Calculated properties

| Formula | Symmetry | Method | Result |
|---|---|---|---|
| monoclinic barium strontium aluminum arsenide (Ba₂SrAl₂As₄) | C2/m, monoclinic | r2SCAN | direction-averaged hole mass mh (harmonic mean) 0.594 m0 |
| trigonal hafnium tungsten nitride (HfWN) | P3m1, trigonal | r2SCAN+D3(BJ) | ΔHf -0.76 eV/atom |